Calculated properties

When the 193Ir Mössbauer spectrum of InIrSe3 in C2/m, #12 is calculated with r²SCAN+rVV10, the quadrupolar splitting for Ir is -1.97 mm/s, the principal component of the electric field gradient at the iridium site is -11.9 ×10²¹ V/m² and the asymmetry parameter of the electric field gradient at Ir is 0.67. When CaBiF6 in R-3, #148 is calculated with r2SCAN meta-GGA, the density-of-states mass of conduction electrons is 9.0 m0, the electron effective density of states (Nc) at 300 K is 6.7e+20 cm⁻³, the hole DOS mass mdh is 28 m0, the hole effective density of states (Nv) at 300 K is 3.7e+21 cm⁻³ and the ΔE to next VB (same spin) is 2.29 eV. We ran r²SCAN+rVV10 on C26H22Cl2IrN6 in P-1 and found that its shortest N–H bond length is 1.02 Å, its shortest C–H bond length is 1.08 Å, its shortest N–N distance is 1.30 Å, its shortest C–N bond length is 1.31 Å, its shortest C–C distance is 1.38 Å and its shortest Ir–N bond length is 2.00 Å. We ran r2SCAN meta-GGA on Mg2(PO4)Cl in Pna21, #33 (remark: signs depend on the cell's orientation) and found that its second-order nonlinear coefficient d33 is -0.01 pm/V. We ran r²SCAN+rVV10 on MgGa2SnAs4 in I-42m, #121 and found that its Mg root mean square displacement (1D RMSD) at 0 K is 0.059 Å, its Ga root mean square displacement (1D RMSD) at 0 K is 0.045 Å, its Sn root mean square displacement (1D RMSD) at 0 K is 0.039 Å and its As root mean square displacement (1D RMSD) at 0 K is 0.042 Å. We ran r2SCAN meta-GGA on SrCaPtAg in Amm2, #38 and found that its principal component of the electric field gradient at the platinum site is -11.0 ×10²¹ V/m² and its asymmetry parameter of the electric field gradient at Pt is 0.34. We ran r2SCAN meta-GGA on Ta3Mo2Au in P4/mmm, #123 and found that its principal component of the electric field gradient at the gold site is -15.6 ×10²¹ V/m² and its asymmetry parameter of the electric field gradient at Au is 0.00. When RbHg2InCl8 in P-1, #2 is calculated with r²SCAN+rVV10, the principal component of the electric field gradient at the mercury site is -45.8 ×10²¹ V/m² and the asymmetry parameter of the electric field gradient at Hg is 0.32. When K2PtNpO6 in I4/mmm, #139 is calculated with r2SCAN meta-GGA, the energy of the lowest plasmon mode is 23.45 eV and the hyperbolic spectral bandwidth Δ(ħω) is 0.16 eV. When Fe5CoPt2 in I4/mmm, #139 is calculated with r2SCAN meta-GGA, the principal component of the electric field gradient at the platinum site is -2.89 ×10²¹ V/m² and the asymmetry parameter of the electric field gradient at Pt is 0.08. When LiHgGaF6 in P-31c, #163 is calculated with r2SCAN meta-GGA, the principal component of the electric field gradient at the mercury site is -3.38 ×10²¹ V/m² and the asymmetry parameter of the electric field gradient at Hg is 0.00. When Ti2Mn in Cmcm is calculated with r²SCAN + spin-orbit coupling, the m_orb(Mn) for M ∥ c is 0.005 μ_B and the Mn orbital moment for magnetization along the a axis is 0.007 μ_B. When ScZr2Ir in Immm, #71 is calculated with r2SCAN meta-GGA, the principal component of the electric field gradient at the iridium site is -13.3 ×10²¹ V/m², the asymmetry parameter of the electric field gradient at Ir is 0.89, the size of the Ir NMR quadrupolar coupling CQ is 263 MHz and the position of the highest-frequency peak in the iridium NQR spectrum is 148 MHz. We ran r2SCAN meta-GGA on the 197Au Mössbauer spectrum of Pd3Au2Sb2 in C2/m, #12 and found that its quadrupolar splitting for Au is -0.96 mm/s, its principal component of the electric field gradient at the gold site is -8.68 ×10²¹ V/m² and its asymmetry parameter of the electric field gradient at Au is 0.53. We ran r²SCAN+rVV10 on the NbAs2(20-1)/B4C(010) interface (remark: this method failed a lab check: work of separation) and found that its ideal work of separation is 2.25 J m-2. We ran r2SCAN meta-GGA on SrNi3Au2 in P6/mmm and found that its principal component of the electric field gradient at the nickel site is -3.31 ×10²¹ V/m² and its asymmetry parameter of the electric field gradient at Ni is 0.15. We ran r²SCAN + spin-orbit coupling on ScV2Pd9 in P4/mmm, #123 and found that its magnetocrystalline anisotropy K is -0.087 MJ/m³ and its magnetic anisotropy ΔE is -0.049 meV per magnetic atom. When hole transport in Sn2Sb2Te5 in P-3m1, #164 is calculated with r²SCAN + spin-orbit coupling (remark: The undoped crystal's own electrons and holes change the coefficient by 10 μV/K or more up to 10¹⁹ per cm³ at 300 K, up to 10²⁰ at 600 K and up to 10²⁰ at 900 K, and the second set's often at heavier doping and lower temperature too. Those values hang on the overlap, and on giving electrons and holes the same relaxation time. r2SCAN can close a real gap), the Seebeck coefficient at 300 K and a carrier concentration of 1e+21 cm⁻³ is 9 μV K⁻¹. When copper(I) azide in I41/a, #88 (using the r²SCAN-relaxed structure) is calculated with G0W0@PBE, the calculated min. direct gap is 2.78 eV. In the lab, it shows a band gap of 4.17 eV. When amorphous Fe0.62P0.23Si0.15 is calculated with r2SCAN meta-GGA (remark: a learned potential made the glass), the elastic modulus is 144.328 GPa. When La2AuInTe5 in Cmc21, #36 is calculated with r²SCAN+rVV10, the principal component of the electric field gradient at the gold site is 27.0 ×10²¹ V/m², the asymmetry parameter of the electric field gradient at Au is 0.19, the size of the Au NMR quadrupolar coupling CQ is 357 MHz and the position of the highest-frequency peak in the gold NQR spectrum is 180 MHz. We ran r2SCAN meta-GGA on SrAu2F8 in Pnnm and found that its size of the Au NMR quadrupolar coupling CQ is 249 MHz and its position of the highest-frequency peak in the gold NQR spectrum is 126 MHz. When Pd5Cu in C2/m is calculated with r²SCAN + spin-orbit coupling, the orbital contribution to the Cu magnetic moment with spins oriented along [1 0 0.51] is 0.006 μ_B. We ran HSE06 hybrid DFT on Ba2CeNpO6 in Fm-3m, #225 and found that its calculated min. direct gap is 2.38 eV. We ran r2SCAN meta-GGA on the 193Ir Mössbauer spectrum of IrZn8Ga2 in C2/m, #12 and found that its quadrupolar splitting for Ir is 1.82 mm/s, its principal component of the electric field gradient at the iridium site is 11.5 ×10²¹ V/m² and its asymmetry parameter of the electric field gradient at Ir is 0.39. When SiGe(110) grown on GaP(110) is calculated with HSE06 hybrid DFT (remark: not checked against measurements), the Ec(film) - Ec(substrate) is -0.36 eV. We ran r²SCAN+rVV10 on Sr5As2 in C2/c, #15 and found that its net spin moment is 0.00 Bohr magnetons per atom. When Ba2GeP2 in P21/c, #14 is calculated with r²SCAN + spin-orbit coupling (remark: The undoped crystal's own electrons and holes change the coefficient by 10 μV/K or more up to 10¹⁸ per cm³ at 600 K and up to 10¹⁹ at 900 K, and the second set's often at heavier doping and lower temperature too. Those values, of which some even have their sign reversed, hang on the gap, and on giving electrons and holes the same relaxation time. r2SCAN usually makes a gap too narrow. HSE06 gives these bands a gap of 0.94 eV), the 300 K undoped thermopower along the axis of third-highest σ is 674 μV K⁻¹. When Mn(SO4)2 in P-1 is calculated with r²SCAN+U+rVV10, the average Mn Bader charge is 2.12 e, the average S Bader charge is 4.06 e and the average O Bader charge is -1.28 e. We ran r²SCAN + spin-orbit coupling on WCrAl in P3m1 and found that its magnetocrystalline anisotropy K is 0.010 MJ/m³ and its magnetic anisotropy ΔE is 0.0028 meV per magnetic atom. When VNi9Cu2 in P4/mmm is calculated with r²SCAN + spin-orbit coupling, the magnetocrystalline anisotropy K is 0.050 MJ/m³ and the magnetic anisotropy ΔE is 0.010 meV per magnetic atom. We ran r²SCAN+rVV10 on the LaS(100)/Cu2O(110) interface (remark: this method failed a lab check: work of separation) and found that its ideal work of separation is 1.60 J m-2.